- double perovskite Y2CoMnO6: AM05 density of states N(E) averaged over approximately EF ± 0.4 eV 0.427 states/eV per atom, spin polarization around the Fermi energy -74.69 %, max. atomic spin moment ms 2.762 μ_B
- WCr [Pm-3m, cubic], vanadium substitutional on W, 6.25% V: GGA-PBEsol density of states N(E) averaged over approximately EF ± 0.4 eV 0.561 states/eV per atom
- 1T-NbS2 [P-3m1, trigonal], Mg substitutional on Nb, 25% Mg: rVV10 density of states N(E) averaged over approximately EF ± 0.4 eV 0.319 states/eV per atom
- NbRh [P4/mmm, tetragonal], Ta substitutional on Rh, 1 in 16: HSE06 hybrid DFT density of states N(E) averaged over approximately EF ± 0.4 eV 0.559 states/eV per atom
- Sc2NiAg [P4/mmm], neutral Sc vacancy, 32-atom cell: HSE06 hybrid DFT density of states N(E) averaged over approximately EF ± 0.4 eV 0.530 states/eV per atom
- Hf2ZrNi2Si3 [C2/m, monoclinic], Ga substitutional on Si (next to 1 Hf, 3 Ni, 1 Si and 4 Zr), 16.7% Ga: WC density of states N(E) averaged over approximately EF ± 0.4 eV 0.603 states/eV per atom
- Pd3Au13 [Amm2], neutral Au vacancy (site 1 of 7), 32-atom cell: HSE06 hybrid DFT density of states N(E) averaged over approximately EF ± 0.4 eV 0.236 states/eV per atom
- Y2Ni4AlSi3 [C222, orthorhombic]: GGA-PBEsol density of states N(E) averaged over approximately EF ± 0.4 eV 0.594 states/eV per atom